RPBE run on bcc Mo(110) / L12 Al3Zr(111) junction, bottom layer first, 12 lower to 3 upper surface cells, strain at most 2.9%, close-packed rows parallel (remark: the same calculation in r2SCAN missed its lab check; an idealized interface) finished: work of adhesion between the lower Mo and the upper Al3Zr = 3.17 J/m2
optB88-vdW//r2SCAN+rVV10 run on OH-terminated amorphous TiO2 (4.1 OH nm⁻²), reaction O-H* + Hf(MeCp)2Me2 → O-Hf(MeCp)2Me* + CH4 (Hf(MeCp)2Me2 = dimethylbis(methylcyclopentadienyl)hafnium), supercell area of 1.46 nm² (remark: r2SCAN+rVV10 missed its lab check on barriers; one patch of a glass that a learned potential made) finished: Ea from the adsorbed state = 0.32 eV, ETS − E(separated reactants) = -1.12 eV
HSE06 on r2SCAN geometries run on amorphous phase of In-Ga-Zn-O with 5:1:6 cation stoichiometry, Zn atom (bonded to 4 O at 1.96 to 2.02 Å), no defects, quench #2 (remark: such values missed their lab check; a learned potential made the glass; the sign means little, as η is near 1) finished: zinc-67 quadrupolar coupling C_Q = 18.3 MHz
ωB97M-V//ωB97X-D3(BJ) run on gaseous ZrCl(OH)2⁻, anion of: chlorodihydroxozirconium finished: spin multiplicity of the ground state = 1
r²SCAN run on substitutional N on the O site in amorphous In-Ga-O (In:Ga = 2:1), oxygen position formerly bound to gallium (1.81 Å) and indium (2.14, 2.28 Å), electron chemical potential at the CBM, atomic references ½N2 and ½O2 (remark: a learned potential made the glass; not checked against measurements, and a related check on crystals missed; one site in one model) finished: energy of formation for charge state +1 = 5.32 eV, energy of formation for charge state -1 = 4.35 eV
GGA-PBEsol run on fcc Cu, vacancy-mediated niobium diffusion on the copper sublattice, path: the lowest for long-range travel finished: migration energy = 0.72 eV
r2SCAN+rVV10 run on initially bare Al(111), after adsorbing 29.0 F per nm², reaction 1/2 F2(g) → F(surface), 0.83 nm² cell (remark: this method missed its lab check; a rebuilt layer, which a real surface needn't reach) finished: coverage-averaged reaction energy, 0 → this coverage = -4.96 eV, average reaction energy from 21.8 per nm² to this coverage = -5.35 eV
rev-vdW-DF2 run on the reaction SiF(CH3)3* → Si(CH3)3* + F* on W(110) finished: Si-F bond length in the transition state (breaking bond) = 1.78 angstrom, magnitude of the imaginary vibrational wavenumber at the saddle point, slab kept rigid = 131 cm^-1, net adsorbate charge at the transition state from Bader analysis = -0.32 e, zero-point energy correction to the forward activation energy = -0.05 eV
HSE06 (relaxed in HSE06) run on self-trapped-hole peroxide state (q = +2) in a-In-Ga-Zn-O with In:Ga:Zn = 1:3:6, on atoms within a few Å of an O site at the top of the valence band, originally bonded to Ga at 1.86 Å, Zn at 1.92 Å, In at 2.11 Å, Fermi level at the conduction band minimum, against the perfect film (remark: a learned potential made the glass; not checked against measurements, and a related check on crystals missed; one site in one model) finished: energy of formation for charge state +2 = 4.31 eV
HSE06 on r2SCAN geometries run on amorphous In-Ga-Zn oxide (In:Ga:Zn = 3:1:2), O atom (bonded to 1 In, 1 Ga and 1 Zn; to 2 In, 1 Ga and 1 Zn without the defect; 3.43 Å from the defect) at an O vacancy holding one H (charge -1; as H on metal; the missing O was bonded to 3 In; nearest metals In at 1.5 Å, In at 2.2 Å, Ga at 2.5 Å, In at 2.7 Å and In at 3.5 Å) (remark: such values missed their lab check; a learned potential made the glass; it may ionize in a larger cell; metals trap two of the electrons, and in HSE06 such forms are almost never as stable as charge +1; includes a lasting rearrangement of the glass) finished: ¹⁷O QCC (C_Q) = 5.53 MHz
r²SCAN run on O at the Σ7 (0001) twist grain boundary in hcp Ru, substituting on the most open Ru site, one solute atom per 1.33 nm² (remark: this method missed its lab check; the solute relaxes over 1 Å off that site) finished: solute segregation energy, referenced to an interstitial site in bulk Ru (negative values favour segregation) = -0.50 eV
r2SCAN+rVV10 run on SiMe3(NMe2) adsorbed on amorphous SiO2 with 2.1 OSiMe3 and 2.1 OH per nm², coverage 0.69 per nm², intact (remark: one small patch, and a learned potential made the glass; the surface is metastable, as it has a lower form) finished: surface deformation energy = 0.48 eV, molecular deformation energy on adsorption = 0.10 eV, interaction energy of the strained adsorbate and surface in the distortion/interaction analysis = -1.18 eV, adsorption energy contribution from nonlocal vdW correlation = -0.53 eV
HSE06 on r2SCAN geometries run on a-InGaZnO4 at a low density of 5.24 g/cm³, O atom (neighbours Ga at 1.81 Å (which has 3 O), Zn at 1.97 Å (4 O), Zn at 1.99 Å (4 O); 2.62 Å from the defect) at an O vacancy (charge +1; the missing O was bonded to 2 Ga and 1 Zn; nearest metals Ga at 1.8 Å, Ga at 1.8 Å, Zn at 2.2 Å, Ga at 3.2 Å and In at 3.4 Å) (remark: a learned potential made the glass; this form is never the stable one in HSE06) finished: s-like net spin within the atom's PAW radius = 0.007 electrons, p-orbital spin population in the atom's PAW sphere = 0.061 electrons
PBE0-D3(BJ)/SMD//B3LYP-D4 run on breaking of the Si-N bond by HF2⁻(aq) in SiN_x modeled as the cluster Si(NH2)3-NHSi(NH2)3, 3 additional explicit water molecules, 1 M etchant, associative mechanism (remark: this method missed its lab check; in ωB97M-V/SMD it lies below a neighboring minimum, so is no barrier from that side) finished: relative free energy of the second transition structure (H transfer) at 25 °C, with the sum of the isolated reactants set to zero = 17.8 kJ/mol
r²SCAN run on zinc blende ZnO with Mg on 50% of the cation sites, stress-free, one quasi-random Zn24Mg24O48 cell (remark: not checked against measurements) finished: ΔE vs. wurtzite (B4) = 30.2 meV per formula unit
HSE06+D3(BJ) run on hydrogen interstitial (H_i) in the vicinity of the monolayer WS2/a-HfO2 interface, 0.4 Å into the monolayer WS2 from interface 2, bonded to 1 O at charge +1, bonded to 1 Hf at charge -1 (remark: one site in one model) finished: spin-only total magnetic moment of the supercell, charge state +1 = 0.00 μB, d_min of the H atom (bond to O, q = +1) = 0.961 angstrom, q_IAO(H), charge state +1 = 0.36 e
scalar-relativistic CCSD(T) run on isolated system of one neutral xenon atom and one neutral rhenium atom, most stable electronic state found within the spin-unrestricted approach (remark: unlike r2SCAN's) finished: number of unpaired electrons (nα − nβ) at r = 1.2 Å = 1, number of unpaired electrons (nα − nβ) at r = 1.4 Å = 1
ωB97M-V//ωB97X-D3(BJ) run on breakup of the free negative ion ZnCl(NH2)⁻ into Zn(NH2)⁻ and Cl fragments (remark: not checked against measurements) finished: energy change on dissociation at 0 K = 3.81 eV
ωB97M(2) with measured sublimation enthalpies run on the reaction MoCl5(g) + 5/2 CH3CH2OH(g) → Mo(s) + 5/2 CH3CHO(g) + 5 HCl(g) (remark: the same calculation in ωB97M-V missed its lab check) finished: heat of reaction at 298 K (ΔH) = 1.20 eV
HSE06 on r2SCAN geometries run on Si (Fd-3m, cubic), In substituting for Si at the 90° Shockley partial, Burgers vector 1/6⟨112⟩, line along ⟨110⟩, glide plane (111), core structure: glide set, with the single-period reconstruction, one defect per 15.4 Å of line (remark: the same calculation in r2SCAN missed its lab check) finished: binding energy to the dislocation in charge state -1 (positive = attractive) = 0.74 eV, binding energy to the dislocation in charge state 0 (positive = attractive) = 0.77 eV
r2SCAN+rVV10 run on wurtzite AlN containing 8.33 at.% neodymium relative to total cations, fully relaxed, single Al44Nd4N48 SQS finished: mean atomic charge of Al from Bader analysis = 2.49 e, mean atomic charge of Nd from Bader analysis = 1.85 e, mean atomic charge of N from Bader analysis = -2.44 e
rev-vdW-DF2//r2SCAN+rVV10 run on amorphous Si3N4 with surface densities of 4.3 NH2 and 4.3 NH per nm², reaction Mo(CO)6 → Mo(CO)5* + CO at a full inhibitor layer of acetic acid (bound by AcOH + NH2* → C2H3O2* + NH3; 4.3 per nm²), less one molecule per cell,, supercell area of 1.16 nm² (remark: not checked against measurements; its edge-sharing tetrahedra may be unusually reactive; one patch of a glass that a learned potential made; the slab has a lower form) finished: ETS − E(separated reactants) = 0.80 eV, Ea from the adsorbed state = 1.26 eV, shift of the transition-state energy by the inhibitor, inhibited less uninhibited surface, each at its best site = 0.14 eV, reaction energy with the products still adsorbed, referenced to the separated reactants = 0.45 eV, reaction energy between isolated reactants and isolated products = 0.58 eV
ωB97M-V//ωB97X-D3(BJ) run on gaseous BeF2, name: beryllium difluoride finished: fluorine 2p content of the orbital vacated by vertical electron removal = 100 %, root-mean-square (RMS) radius of the orbital from which the electron is removed in vertical ionization = 1.5 angstrom
HSE run on Se_Mo defect in a free-standing 2H-MoSe2 monolayer (remark: not checked against measurements) finished: formation energy when neutral (from solid Se and bcc Mo) = 5.83 eV, energy of formation when neutral, molybdenum-rich environment = 6.98 eV, energy of formation when neutral, selenium-rich environment = 3.52 eV